Calculated properties

Compound	Symmetry	Case	Theory	Remark	Result
the gas-phase dissociative electron attachment e⁻ + GaOCl → GaO⁻ + Cl	-	-	B2GP-PLYP-D3(BJ)//ωB97X-D3(BJ)	not checked against measurements	thermochemical threshold energy at 0 K 1.14 eV
short-circuited TiC(111)/GaN(0001)/TiC(111) capacitor with a wurtzite film and Ti-terminated electrodes	-	8 cation planes thick, rock-salt TiC strained to fit the film, abrupt single-domain model, at the interface that the polarization points toward	r²SCAN+rVV10	not checked against measurements; the film reconstructed here	distance from the film's outermost cations to the electrode's first plane 2.41 Å; buckling of the electrode's first plane 0.00 Å; Bader charge of the nearer half of the electrode 8.28 e/nm²; mean Bader charge of the film's outermost N -1.71 e; greatest height of the film's N beyond its outermost cations 0.99 Å
gaseous Nb(SH)2⁻	-	anion of: bis(sulfanyl)niobium	ωB97M-V//ωB97X-D3(BJ)	a ground state's spin is unsure	ground-state spin multiplicity 5
vacant O site near the boundary between non-crystalline Al2O3 and non-crystalline InGaZn4O7	-	at a depth of 6.4 Å in amorphous InGaZn4O7 from interface 1, with 1 Ga, 1 In and 2 Zn nearest neighbors	DFT-HSE06	one site in one model; a metastable level; the glass itself may hold the carrier; this method missed its lab check; includes rebonding	vertical level above valence band of amorphous InGaZn4O7 (charge +1 to 0) 2.76 eV; relaxation energy after the vertical transition (charge +1 to 0) 0.96 eV; vertical level above valence band of amorphous InGaZn4O7 (charge 0 to +1) 0.72 eV; relaxation energy after the vertical transition (charge 0 to +1) 1.07 eV; mass-weighted displacement ΔQ between the charge states (+1/0) 6.1 amu^½ Å
low-density a-InGaZnO4 model with ρ = 5.24 g·cm⁻³	-	O atom (bonded to 2 Ga and 2 Zn; 3.66 Å from the defect) at interstitial H (charge -1; as a hydroxyl; nearest metals Ga at 2.5 Å, Zn at 2.5 Å, In at 2.7 Å, Zn at 3.0 Å and In at 3.1 Å)	HSE06 on r²SCAN geometries	such values missed their lab check; a learned potential made the glass; it may ionize in a larger cell; metals trap two of the electrons, and in HSE06 such forms are almost never as stable as charge +1; includes a lasting rearrangement of the glass	quadrupole coupling C_Q of ¹⁷O -3.51 MHz
gas-phase reaction Ga(NEtMe)3 → Ga(NHMe)(NEtMe)2 + C2H4	-	-	PBE0-D3(BJ)	-	magnitude of the transition state's imaginary frequency 1016 cm-1; C-H distance in the transition state (breaking bond) 1.708 Å; N-C distance in the transition state (breaking bond) 1.554 Å; N-H distance in the transition state (forming bond) 1.145 Å
tetragonal Al3 Nb1	I4/mmm	TiAl3-type (D0_22), 0.2 at.% Nb-rich	RPBE + transition-state theory with r²SCAN vibrations	the same calculation in r2SCAN missed its lab check on diffusion in compounds; leaves out a mechanism that could be faster; a lower path may exist	Arrhenius activation energy at 300 °C of the net-transport (not tracer) diffusivity of whole formula units (along c) 2.53 eV; log10 of the net-transport (not tracer) diffusivity of whole formula units in cm²/s at 100 °C (along c) -37.3; log10 of the net-transport (not tracer) diffusivity of whole formula units in cm²/s at 300 °C (along c) -25.4; log10 of the net-transport (not tracer) diffusivity of whole formula units in cm²/s at 400 °C (along c) -22.1
GaAs (F-43m) with Si on 3.12% of the Ga sites (6.9×10²⁰ cm⁻³)	-	periodic array of neutral dopants, at the undoped r2SCAN lattice, no spin-orbit coupling	TASK on r²SCAN geometries	the same calculation in HSE06 missed its lab check; the sampled k-points may miss some valleys	rise of the absorption edge (undoped host with as many electrons in jellium) 0.710 eV; optical effective mass (undoped host with as many electrons in jellium) 0.208 m_e; unscreened plasma energy (undoped host with as many electrons in jellium) 2.13 eV
B-doped wurtzite GaN with B on 8.33% of cation sites	-	(0001) layer under equibiaxial strain of +2%, one Ga44B4N48 special quasi-random cell, domain-wall-free polarity inversion through the h-BN-like layered structure	r²SCAN+rVV10	this method missed its lab check; real films switch at far lower fields	intrinsic coercive field from the path's steepest slope (forward) 36.6 MV/cm; intrinsic coercive field from the path's steepest slope (backward) 36.8 MV/cm
amorphous-phase Ga2O3	-	O atom (bonded to 3 Ga at 1.89 to 1.94 Å), no defects, quench #2	DFT-r2SCAN	such values missed their lab check; a learned potential made the glass	quadrupole coupling C_Q of ¹⁷O 5.71 MHz; field-gradient asymmetry η 0.32
gas-phase reaction Al(N(CH3)2)2Br → AlH(N(CH3)2)Br + CH3NCH2	-	-	r²SCAN+rVV10//PBE0-D3(BJ)	the same calculation in ωB97M-V missed its lab check on main-group barriers; the saddle lies below the separated products	activation enthalpy at 298 K (one step) 158.6 kJ/mol
tetragonal Al3 Os2	I4/mmm	-	DFT-PBEsol	not checked against measurements	squared Drude plasma energy (along a) 25.9 eV²; squared Drude plasma energy (along c) 6.41 eV²
three-step thermal ALD of CoSi with Co(CH2CHCH2)(CO)3, SiHCl3 and H2 pulses, in that order, on CoSi(100) with mixed Co–Si termination	-	doses: 10 Pa for 2 s then 100 Pa for 10 s then 100 Pa for 10 s, with 5 s purges	a mean-field microkinetic model on RPBE//rev-vdW-DF2 (worse than guessing on published processes)	this model missed its lab check; growth from the precursor alone may be false; the model has no sink for the precursor's carbon, so any that stays limits growth; some by-products' volatility is assumed; etching; that may be false, as this functional puts deposition too far uphill; etching may be this functional's error	net Co growth per cycle (400 °C) -2.1 atoms/nm²; net Si growth per cycle (400 °C) -2.1 atoms/nm²
N DB (backed by 2 Si) near the Si(001)/nitrided SiO2 interface	-	2.0 Å deep in a-SiO2, measured from interface 2	DFT-HSE06	one site in one model; shallow levels aren't counted	stable charge across the gap of Si -1 e
WOF2 on Si-terminated tetragonal WSi2(112)	-	-	rev-vdW-DF2	this method missed its lab check; some starts fell apart, so it may be short-lived	adsorption energy (negative if bound) -3.46 eV; formation energy (against W(s), HF(g), H2O(g) and H2(g)) -1.99 eV
MoO2I2 on Si-terminated tetragonal MoSi2(112)	-	-	rev-vdW-DF2	the surface itself rearranges; some starts fell apart, so it may be short-lived	longest Mo-O bond length within the adsorbate 2.31 Å